| compound | symmetry | system | theory | remark | result |
|---|---|---|---|---|---|
| Sn3Ge2 | Imm2 | at 1 GPa | DFT-r2SCAN | - | wavenumber of the lowest-lying optical phonon at the Brillouin zone centre (negative if imaginary) 37.63 cm-1 |
| B4P2AsSb | P-4m2 | -1.5% uniaxial strain along [001] | TM | - | calculated lowest direct bandgap 0.636 eV |
| AlRbAsH | P3m1, trigonal | - | DFT-PBEsol | without LO-TO splitting | maximum zone-center phonon frequency (no LO-TO splitting) 1603 cm-1 |
| GaCo2Ru | Fm-3m, cubic | cell parameters taken from FeCo2Ga | SOGGA | without LO-TO splitting | maximum zone-center phonon frequency (no LO-TO splitting) 280 cm-1 |